non-crystalline SiO2 with 1 mol of OH per 6 mol of Si (simulation cell Si36O75H6), one Kr atom, at the transition state in the bottleneck of one simulation cell, within a ring of 7 Si and 7 O, centered 2.16 Å from the nearest atom of the unperturbed glass, shortest contact Kr···O 2.75 Å / r2SCAN+rVV10 (remark: the glass is a bond-switching model) / harmonic wavenumber of the guest with the glass held still (highest mode): 180 cm-1 / harmonic wavenumber of the guest with the glass held still (2nd highest mode): 110 cm-1
HfO2 in the amorphous state, one H2 molecule, saddle point at a single cell's diffusion bottleneck, whose center is 1.46 Å from the closest atom of the guest-free glass, closest contact d(H–O) = 1.70 Å / r2SCAN+rVV10 (remark: a learned potential made the glass; bonds of the glass change; for the intact gas, which may also react with the glass; the gas reacts beyond the saddle; a lower path may be missing) / harmonic wavenumber of the guest with the glass held still (highest mode): 4100 cm-1 / harmonic wavenumber of the guest with the glass held still (2nd highest mode): 1300 cm-1 / harmonic wavenumber of the guest with the glass held still (3rd highest mode): 1040 cm-1 / harmonic wavenumber of the guest with the glass held still (4th highest mode): 900 cm-1 / harmonic wavenumber of the guest with the glass held still (5th highest mode): 450 cm-1
densified non-crystalline SiO2, one CO2 molecule, at the transition state in the bottleneck of one simulation cell, within a ring of 8 Si and 8 O, centered 2.11 Å from the nearest atom of the unperturbed glass, shortest contact C···O 2.43 Å / r2SCAN+rVV10 (remark: the glass is a bond-switching model; a lower path may be missing) / harmonic wavenumber of the guest with the glass held still (7th highest mode): 250 cm-1 / harmonic wavenumber of the guest with the glass held still (8th highest mode): 200 cm-1
Si30C10O55H30 supercell representing OSG (SiCOH) with 1 terminal methyl per 3 Si, one CH4 molecule, TS at the bottleneck of a single cell, center 1.53 Å from the nearest atom of the guest-free glass, closest contact d(H···H) = 2.12 Å / r2SCAN+rVV10 (remark: the glass is a bond-switching model; a lower path may be missing) / harmonic wavenumber of the guest with the glass held still (highest mode): 3230 cm-1 / harmonic wavenumber of the guest with the glass held still (2nd highest mode): 3170 cm-1 / harmonic wavenumber of the guest with the glass held still (3rd highest mode): 3150 cm-1 / harmonic wavenumber of the guest with the glass held still (4th highest mode): 3040 cm-1 / harmonic wavenumber of the guest with the glass held still (5th highest mode): 1550 cm-1 / harmonic wavenumber of the guest with the glass held still (6th highest mode): 1550 cm-1
B- and P-doped silica glass with B:P:Si = 3:2:14 (simulated as Si28B6P4O75), one NO molecule, at rest in the deepest energy well of a single cell, centered 3 Å from the closest atom of the undisturbed matrix, with a closest O–O contact of 2.86 Å / r2SCAN+rVV10 (remark: the glass is a bond-switching model; the search can miss sites where the gas takes an electron or reacts) / harmonic wavenumber of the guest with the glass held still (highest mode): 1990 cm-1 / harmonic wavenumber of the guest with the glass held still (2nd highest mode): 170 cm-1 / harmonic wavenumber of the guest with the glass held still (3rd highest mode): 130 cm-1 / harmonic wavenumber of the guest with the glass held still (4th highest mode): 120 cm-1 / harmonic wavenumber of the guest with the glass held still (5th highest mode): 100 cm-1 / harmonic wavenumber of the guest with the glass held still (6th highest mode): 90 cm-1
porous OSG low-k dielectric (SiCOH) with Si:CH3 = 3:2 (represented by Si27C18O45H54), one He atom, solute at rest in its lowest-energy site in one amorphous cell, centred 2.72 Å from the nearest atom of the solute-free host, minimum solute–host separation r(He–H) = 2.75 Å / r2SCAN+rVV10 (remark: the glass is a bond-switching model) / harmonic wavenumber of the guest with the glass held still (highest mode): 110 cm-1
Si4O5N2 in the amorphous state, one Cl2 molecule, solute at rest in its lowest-energy site in one amorphous cell, centred 2.72 Å from the nearest atom of the solute-free host, minimum solute–host separation r(Cl–O) = 2.82 Å / r2SCAN+rVV10 (remark: a learned potential made the glass; for the intact gas, which may also react with the glass) / harmonic wavenumber of the guest with the glass held still (highest mode): 550 cm-1 / harmonic wavenumber of the guest with the glass held still (2nd highest mode): 200 cm-1 / harmonic wavenumber of the guest with the glass held still (3rd highest mode): 180 cm-1 / harmonic wavenumber of the guest with the glass held still (4th highest mode): 90 cm-1 / harmonic wavenumber of the guest with the glass held still (5th highest mode): 80 cm-1 / harmonic wavenumber of the guest with the glass held still (6th highest mode): 70 cm-1
a-SiOCN containing 11 at.% H (Si40O40N18C10H14 cell), one CO2 molecule, at one cell's bottleneck, in a ring of 8 Si, 1 C, 2 N and 5 O atoms, centred 2.17 Å from the nearest atom of the undisturbed glass, closest contact C to H 2.35 Å, at the transition state / r2SCAN+rVV10 (remark: the glass is a bond-switching model; for the intact gas, which may also react with the glass) / harmonic wavenumber of the guest with the glass held still (highest mode): 2400 cm-1 / harmonic wavenumber of the guest with the glass held still (2nd highest mode): 1340 cm-1 / harmonic wavenumber of the guest with the glass held still (3rd highest mode): 630 cm-1 / harmonic wavenumber of the guest with the glass held still (4th highest mode): 610 cm-1 / harmonic wavenumber of the guest with the glass held still (5th highest mode): 200 cm-1 / harmonic wavenumber of the guest with the glass held still (6th highest mode): 180 cm-1
Si36N22C28H54 model of a-SiCN:H at 39 at% H, one NO molecule, saddle point at a single cell's diffusion bottleneck, whose center is 1.97 Å from the closest atom of the guest-free glass, closest contact d(N–H) = 2.09 Å / r2SCAN+rVV10 (remark: the glass is a bond-switching model; the search can miss sites where the gas takes an electron or reacts) / harmonic wavenumber of the guest with the glass held still (highest mode): 1950 cm-1 / harmonic wavenumber of the guest with the glass held still (2nd highest mode): 220 cm-1 / harmonic wavenumber of the guest with the glass held still (3rd highest mode): 170 cm-1 / harmonic wavenumber of the guest with the glass held still (4th highest mode): 160 cm-1 / harmonic wavenumber of the guest with the glass held still (5th highest mode): 120 cm-1
amorphous Zr2Al2O7, one He atom, at one cell's bottleneck, in a ring of 2 Al, 2 Zr and 4 O atoms, centred 1.34 Å from the nearest atom of the undisturbed glass, closest contact He to Al 1.83 Å, at the transition state / r2SCAN+rVV10 (remark: a learned potential made the glass; bonds of the glass change) / harmonic wavenumber of the guest with the glass held still (highest mode): 860 cm-1 / harmonic wavenumber of the guest with the glass held still (2nd highest mode): 620 cm-1
hydrogen-containing amorphous carbon (36 at.% H, cell formula C96H54), one CH4 molecule, at rest in the deepest energy well of a single cell, centered 2.25 Å from the closest atom of the undisturbed matrix, with a closest H–H contact of 1.80 Å / r2SCAN+rVV10 (remark: the glass is a bond-switching model) / harmonic wavenumber of the guest with the glass held still (13th highest mode): 220 cm-1 / harmonic wavenumber of the guest with the glass held still (14th highest mode): 180 cm-1 / harmonic wavenumber of the guest with the glass held still (15th highest mode): 150 cm-1
organosilicate glass (SiCOH) with one methyl group to each Si (modelled as Si22C22O33H66), one HCl molecule, at one cell's lowest site, centred 2.17 Å from the nearest atom of the undisturbed glass, closest contact H to O 1.88 Å, at rest / r2SCAN+rVV10 (remark: the glass is a bond-switching model) / harmonic wavenumber of the guest with the glass held still (highest mode): 2600 cm-1 / harmonic wavenumber of the guest with the glass held still (2nd highest mode): 570 cm-1 / harmonic wavenumber of the guest with the glass held still (3rd highest mode): 440 cm-1 / harmonic wavenumber of the guest with the glass held still (4th highest mode): 110 cm-1 / harmonic wavenumber of the guest with the glass held still (5th highest mode): 80 cm-1 / harmonic wavenumber of the guest with the glass held still (6th highest mode): 50 cm-1
Si2N2O in the amorphous state, one H2O molecule, at the saddle point of the bottleneck found in one amorphous cell, encircled by 7 Si, 5 N and 2 O atoms, centered 1.79 Å from the closest unperturbed network atom, H and O making the closest contact at 1.42 Å / r2SCAN+rVV10 (remark: a learned potential made the glass; for the intact gas, which may also react with the glass) / harmonic wavenumber of the guest with the glass held still (7th highest mode): 510 cm-1 / harmonic wavenumber of the guest with the glass held still (8th highest mode): 440 cm-1
sp²-bonded amorphous BN, one NH3 molecule, solute at rest in its lowest-energy site in one amorphous cell, centred 2.03 Å from the nearest atom of the solute-free host, minimum solute–host separation r(N–B) = 1.53 Å / r2SCAN+rVV10 (remark: the glass is a bond-switching model; bonds of the glass change; for the intact gas, which may also react with the glass) / harmonic wavenumber of the guest with the glass held still (highest mode): 3380 cm-1 / harmonic wavenumber of the guest with the glass held still (2nd highest mode): 3290 cm-1 / harmonic wavenumber of the guest with the glass held still (3rd highest mode): 3130 cm-1 / harmonic wavenumber of the guest with the glass held still (4th highest mode): 1570 cm-1 / harmonic wavenumber of the guest with the glass held still (5th highest mode): 1560 cm-1 / harmonic wavenumber of the guest with the glass held still (6th highest mode): 1460 cm-1
Ga2O3 in the amorphous state, one H2O molecule, solute at rest in its lowest-energy site in one amorphous cell, centred 1.92 Å from the nearest atom of the solute-free host, minimum solute–host separation r(H–O) = 1.38 Å / r2SCAN+rVV10 (remark: a learned potential made the glass; for the intact gas, which may also react with the glass) / harmonic wavenumber of the guest with the glass held still (highest mode): 2200 cm-1 / harmonic wavenumber of the guest with the glass held still (2nd highest mode): 1880 cm-1 / harmonic wavenumber of the guest with the glass held still (3rd highest mode): 1570 cm-1 / harmonic wavenumber of the guest with the glass held still (4th highest mode): 1280 cm-1 / harmonic wavenumber of the guest with the glass held still (5th highest mode): 1250 cm-1 / harmonic wavenumber of the guest with the glass held still (6th highest mode): 1010 cm-1
SiCO glass without hydrogen (carbon content 9 at.%, represented by Si42C10O64), one H2O molecule, at the saddle point of the bottleneck found in one amorphous cell, encircled by 14 Si, 2 C and 12 O atoms, centered 2.95 Å from the closest unperturbed network atom, H and O making the closest contact at 2.17 Å / r2SCAN+rVV10 (remark: the glass is a bond-switching model; for the intact gas, which may also react with the glass) / harmonic wavenumber of the guest with the glass held still (highest mode): 3870 cm-1 / harmonic wavenumber of the guest with the glass held still (2nd highest mode): 3770 cm-1 / harmonic wavenumber of the guest with the glass held still (3rd highest mode): 1600 cm-1 / harmonic wavenumber of the guest with the glass held still (4th highest mode): 360 cm-1 / harmonic wavenumber of the guest with the glass held still (5th highest mode): 260 cm-1 / harmonic wavenumber of the guest with the glass held still (6th highest mode): 200 cm-1
OSG network (SiCOH) of composition Si32C16O48H32 whose bridging units are 25% CH2, one NH3 molecule, solute at rest in its lowest-energy site in one amorphous cell, centred 2.35 Å from the nearest atom of the solute-free host, minimum solute–host separation r(H–O) = 2.16 Å / r2SCAN+rVV10 (remark: the glass is a bond-switching model) / harmonic wavenumber of the guest with the glass held still (7th highest mode): 340 cm-1 / harmonic wavenumber of the guest with the glass held still (8th highest mode): 280 cm-1 / harmonic wavenumber of the guest with the glass held still (9th highest mode): 170 cm-1 / harmonic wavenumber of the guest with the glass held still (10th highest mode): 150 cm-1 / harmonic wavenumber of the guest with the glass held still (11th highest mode): 100 cm-1 / harmonic wavenumber of the guest with the glass held still (12th highest mode): 70 cm-1
Si40C44H60 model of a-SiC:H at 42 at% H, one Xe atom, solute at rest in its lowest-energy site in one amorphous cell, centred 2.2 Å from the nearest atom of the solute-free host, minimum solute–host separation r(Xe–H) = 2.53 Å / r2SCAN+rVV10 (remark: the glass is a bond-switching model) / harmonic wavenumber of the guest with the glass held still (highest mode): 130 cm-1 / harmonic wavenumber of the guest with the glass held still (2nd highest mode): 80 cm-1 / harmonic wavenumber of the guest with the glass held still (3rd highest mode): 70 cm-1
amorphous hydrogenated silicon with 10 at.% hydrogen content (simulated as H12Si108), one NO molecule, solute at rest in its lowest-energy site in one amorphous cell, centred 2.33 Å from the nearest atom of the solute-free host, minimum solute–host separation r(N–H) = 2.24 Å / r2SCAN+rVV10 (remark: a learned potential made the glass; the search can miss sites where the gas takes an electron or reacts; for the intact gas, which may also react with the glass) / harmonic wavenumber of the guest with the glass held still (highest mode): 1870 cm-1 / harmonic wavenumber of the guest with the glass held still (2nd highest mode): 190 cm-1 / harmonic wavenumber of the guest with the glass held still (3rd highest mode): 150 cm-1 / harmonic wavenumber of the guest with the glass held still (4th highest mode): 130 cm-1 / harmonic wavenumber of the guest with the glass held still (5th highest mode): 90 cm-1 / harmonic wavenumber of the guest with the glass held still (6th highest mode): 70 cm-1
hydrogenated silicon nitride glass (SiN:H, H atomic fraction 20%) represented by Si44N62H26, one CH4 molecule, at one cell's bottleneck, in a ring of 9 Si and 9 N atoms, centred 1.23 Å from the nearest atom of the undisturbed glass, closest contact H to H 1.59 Å, at the transition state / r2SCAN+rVV10 (remark: the glass is a bond-switching model) / harmonic wavenumber of the guest with the glass held still (7th highest mode): 1390 cm-1 / harmonic wavenumber of the guest with the glass held still (8th highest mode): 1310 cm-1 / harmonic wavenumber of the guest with the glass held still (9th highest mode): 1280 cm-1 / harmonic wavenumber of the guest with the glass held still (10th highest mode): 670 cm-1 / harmonic wavenumber of the guest with the glass held still (11th highest mode): 560 cm-1 / harmonic wavenumber of the guest with the glass held still (12th highest mode): 510 cm-1
PSG with a 1:8 P:Si atomic ratio (modeled as Si32P4O74), one triplet O2 molecule, at rest in the deepest energy well of a single cell, centered 3.21 Å from the closest atom of the undisturbed matrix, with a closest O–O contact of 3.22 Å / r2SCAN+rVV10 (remark: the glass is a bond-switching model; the search can miss sites where the gas takes an electron or reacts) / harmonic wavenumber of the guest with the glass held still (highest mode): 1630 cm-1 / harmonic wavenumber of the guest with the glass held still (2nd highest mode): 90 cm-1 / harmonic wavenumber of the guest with the glass held still (3rd highest mode): 70 cm-1 / harmonic wavenumber of the guest with the glass held still (4th highest mode): 60 cm-1 / harmonic wavenumber of the guest with the glass held still (5th highest mode): 50 cm-1 / harmonic wavenumber of the guest with the glass held still (6th highest mode): 40 cm-1
Ta2O5 in the amorphous state, one H2O molecule, at the transition state in the bottleneck of one simulation cell, within a ring of 6 Ta and 6 O, centered 2.34 Å from the nearest atom of the unperturbed glass, shortest contact H···O 1.69 Å / r2SCAN+rVV10 (remark: a learned potential made the glass; for the intact gas, which may also react with the glass) / harmonic wavenumber of the guest with the glass held still (7th highest mode): 300 cm-1 / harmonic wavenumber of the guest with the glass held still (8th highest mode): 260 cm-1
amorphous Al2O3, one Ar atom, at one cell's lowest site, centred 2.3 Å from the nearest atom of the undisturbed glass, closest contact Ar to Al 2.47 Å, at rest / r2SCAN+rVV10 (remark: a learned potential made the glass) / harmonic wavenumber of the guest with the glass held still (highest mode): 280 cm-1 / harmonic wavenumber of the guest with the glass held still (2nd highest mode): 210 cm-1 / harmonic wavenumber of the guest with the glass held still (3rd highest mode): 120 cm-1
Si3N4 in the amorphous state, one Kr atom, transition structure at the limiting constriction of one cell, 5 Si/5 N ring, centered 1.68 Å from the closest atom of the pristine network, d_min(Kr–Si) = 2.39 Å / r2SCAN+rVV10 (remark: a learned potential made the glass; bonds of the glass change; a lower path may be missing) / harmonic wavenumber of the guest with the glass held still (highest mode): 290 cm-1 / harmonic wavenumber of the guest with the glass held still (2nd highest mode): 240 cm-1
a-SiBCN containing 8 at.% H (Si28B24N54C8H10 cell), one CO2 molecule, at one cell's bottleneck, in a ring of 7 Si, 4 B, 1 C and 10 N atoms, centred 2.17 Å from the nearest atom of the undisturbed glass, closest contact O to H 2.05 Å, at the transition state / r2SCAN+rVV10 (remark: the glass is a bond-switching model; for the intact gas, which may also react with the glass) / harmonic wavenumber of the guest with the glass held still (highest mode): 2420 cm-1 / harmonic wavenumber of the guest with the glass held still (2nd highest mode): 1360 cm-1 / harmonic wavenumber of the guest with the glass held still (3rd highest mode): 620 cm-1 / harmonic wavenumber of the guest with the glass held still (4th highest mode): 570 cm-1 / harmonic wavenumber of the guest with the glass held still (5th highest mode): 330 cm-1 / harmonic wavenumber of the guest with the glass held still (6th highest mode): 180 cm-1
AlN in the amorphous state, one N2 molecule, solute at rest in its lowest-energy site in one amorphous cell, centred 2.11 Å from the nearest atom of the solute-free host, minimum solute–host separation r(N–Al) = 1.90 Å / r2SCAN+rVV10 (remark: a learned potential made the glass; for the intact gas, which may also react with the glass; the gas is partly an ion, which semilocal DFT favours) / harmonic wavenumber of the guest with the glass held still (highest mode): 2060 cm-1 / harmonic wavenumber of the guest with the glass held still (2nd highest mode): 490 cm-1 / harmonic wavenumber of the guest with the glass held still (3rd highest mode): 400 cm-1 / harmonic wavenumber of the guest with the glass held still (4th highest mode): 350 cm-1 / harmonic wavenumber of the guest with the glass held still (5th highest mode): 280 cm-1 / harmonic wavenumber of the guest with the glass held still (6th highest mode): 180 cm-1